Crystal  Symmetry  System  Method  Remark  Result
chalcopyrite CdSiAs$_{2}$  I$\bar{4}$2d  substitutional Ge on the As site (Ge$_\text{As}$), 1 in 16  r²SCAN  -  total magnetization of the cell 1 Bohr magnetons; highest spin magnetic moment among all atomic sites 0.207 Bohr magnetons
monoclinic ordered In$_{0.4}$Al$_{0.6}$As  Cm  -  HSE06  -  a 13.70 angstrom; lattice parameter b 4.134 angstrom; unit-cell edge length c 10.13 angstrom; crystallographic density D$_{x}$ 4.556 g cm⁻³; average nearest-neighbor distance ⟨d$_{NN}$⟩ 2.494 angstrom; conventional unit-cell parameter β 119.4 degrees
Hf2TiSnS4Se4  C2/m  -  r2SCAN+D3(BJ)  -  electronic density of states near the Fermi level (within about 0.4 eV) 0.147 states/eV per atom; ΔH$_{mix}$ relative to HfTiS$_{2}$Se$_{2}$ (P2/m) and HfSnS$_{2}$Se$_{2}$ (P2/m) 21.65 meV atom⁻¹
trigonal CuCo$_{2}$Ti$_{3}$  P$\bar{3}$m1  (11$\bar{2}$0) surface, 8.4 Å film  r²SCAN  doubtful  electronic density of states near the Fermi level (within about 0.2 eV) 0.754 states/eV per atom; spin polarization near the Fermi level -6.87 %; highest spin magnetic moment among all atomic sites 1.479 Bohr magnetons
monoclinic Zr$_{3}$Sc$_{2}$C$_{4}$  C2/m  -  HSE06  -  computed bandgap energy 0.0 eV
Nb5C2  P-1  neutral Nb vacancy (site 1 of 3), 28-atom cell  HSE06  -  electronic density of states near the Fermi level (within about 0.4 eV) 0.501 states/eV per atom
Pb2ZrTiO6  R3m  Au substituting for Pb (site 2 of 2), 1 in 8  r²SCAN  -  total magnetization of the cell 1 Bohr magnetons; highest spin magnetic moment among all atomic sites 0.382 Bohr magnetons
tetragonal SnInAgTe$_{4}$  I$\bar{4}$  substitutional Nb on the Sn site (Nb$_\text{Sn}$), 1 in 5  r²SCAN  -  substitutional energy 0.4 eV
tetragonal PdLaGe$_{2}$Si  I4mm  (1 0 0) surface, 11.1 Å film  HSE06  -  electronic density of states near the Fermi level (within about 0.2 eV) 0.332 states/eV per atom
tetragonal Sn$_{4}$MgTe$_{5}$  I4/m  -  GGA-PBEsol  -  cell volume per atom 30 Å^3/atom
tetragonal AuZr$_{8}$  I4/mmm  -  GGA-PBEsol  -  lowest optical phonon frequency at Γ (imaginary shown as negative) 44.62 cm⁻¹
monoclinic AlNaP$_{2}$Se$_{6}$  C2  isolated sheet, 2 layers  rVV10  -  cleavage energy 0.3 J/m2
orthorhombic Na$_{2}$KP  Pmmn  (0 1 0) surface, 9.6 Å film  PBEsol+D3(BJ)-ATM  -  surface energy γ 0.6 J/m2
SrNiGe2  R-3m  -  MS-B86bl  -  electronic density of states near the Fermi level (within about 0.4 eV) 0.333 states/eV per atom
Cd5ZnSe4Te2  Cm  neutral Se vacancy (site 1 of 4), 36-atom cell, from the pure elements  r²SCAN  -  defect formation enthalpy ΔH$_{f}$ 3.1 eV
tetragonal NbScGe  P4/nmm  (0 0 1) surface, 14.8 Å film  AM05  -  electronic density of states near the Fermi level (within about 0.2 eV) 0.877 states/eV per atom